* MgHfN2 (I41/amd), (100) surface: DFT-r2SCAN surface energy γ 1.39 J m⁻²
* Ir2TaMo3N3 (iridium tantalum molybdenum nitride) (#186): DFT-r2SCAN E_f -0.49 eV per atom
* LiCuAl2S4 (lithium copper aluminum sulfide) (#4): DD-RSH-CAM with spin-orbit coupling calculated DD-RSH-CAM minimum direct gap minus fundamental gap 0.01 eV
* NiMnO3 (nickel manganese oxide) (#12): DFT-HSE06 cell volume per atom 10.3 Å3/atom
* Lu2O3 (lutetium oxide) (#206): DFT-HSE06 calculated bandgap 5.36 eV [measured: band gap 5.5 eV]
* intermetallic Hf9Pd4Pt (#123): DFT-r2SCAN E_f -0.58 eV per atom
* Sr3AlSb2P (#64), (100) surface plane: r²SCAN+rVV10 surface energy γ 0.49 J m⁻²
* CsYMgTe3 (cesium yttrium magnesium telluride) (#63): r²SCAN+rVV10 net magnetic moment μ 0.00 μ_B/atom
* ordered In0.25Al0.75S (#194): an optimally tuned hybrid (PBE-based) SR exact-exchange weight from optimal tuning 33.6 %, mean-square spread of the Wannier orbital chosen for optimal tuning 2.26 Å²
* AlTiO3F (#84): DFT-r2SCAN compression modulus 198 GPa
* Al7Si4As7 (#156), neutral Al vacancy (V_Al): DFT-r2SCAN change in total cell magnetization due to one vacancy 0.00 μ_B
* Ge3Si (P-4m2): r²SCAN+rVV10 crystallographic density D_x 4.67 g/cm³, decomposition energy ΔE_d (compound minus competing phases) 8 meV/atom, atomisation energy per atom 4.24 eV per atom
* AgVB2O6 (#36): DFT-r2SCAN crystallographic density D_x 3.64 g/cm³, decomposition energy ΔE_d (compound minus competing phases) 62 meV/atom, atomisation energy per atom 5.84 eV per atom
* MgIn2Se4 (I-4): DFT-r2SCAN E_f -0.93 eV per atom
* GeB2O4 (Ama2): DFT-HSE06 calculated E_g^dir 5.66 eV, calculated energy gap including spin-orbit interaction 5.53 eV
* Zr30In5CBi18 (#162): DFT-PBEsol crystallographic density D_x 9.83 g/cm³, decomposition energy ΔE_d (compound minus competing phases) 22 meV/atom, density of states at the Fermi level 0.46 per eV per atom
* La2MgTiO6 (P21/c), (010) surface: DFT-r2SCAN surface energy γ 1.26 J m⁻²
* BaLaY4O8 (barium lanthanum yttrium oxide) (#26): DFT-r2SCAN modulus of rigidity (G) 65 GPa, Young's modulus 165 GPa
* La2Ta2O7Br2 (#12): a learned potential, on slabs that it relaxed and DFT didn't average surface energy of the equilibrium crystal shape from slabs relaxed with a machine-learned potential rather than DFT 0.53 J m⁻², relative area of the predominant {hkl} family on the equilibrium crystal shape (ECS), from MLIP-optimized slabs without DFT reoptimization 40 %, flatness of the Wulff construction from slabs optimized with a machine-learned interatomic potential and not with DFT 1.08, equilibrium morphology elongation (slabs optimised with an ML potential, not with DFT) 1.62, Wulff shape sphericity (MLIP-relaxed slabs, no DFT relaxation) 0.80
* CsMgAlTe3 (cesium magnesium aluminum telluride) (#15), Be incorporated on the Al sublattice (Be_Al): the study of a defect (r²SCAN+rVV10, against HSE06's band edges, with one trapped carrier's self-interaction removed) E_form (mid-gap Fermi level, growth conditions favoring the defect) 0.47 eV
* intermetallic Cu3Au2 (#139): optB86b-vdW crystallographic density D_x 13.79 g/cm³, decomposition energy ΔE_d (compound minus competing phases) 21 meV/atom, density of states at the Fermi level 0.30 per eV per atom
* Nd2CoNiSi2 (P-4m2): r²SCAN+rVV10 compression modulus 81 GPa
* Ba4Sn2O (barium tin oxide) (#11): r²SCAN+rVV10 cell volume per atom 38.4 Å3/atom
* Li2CaC3 (I4/mmm): DFT-r2SCAN net magnetic moment μ 0.00 μ_B/atom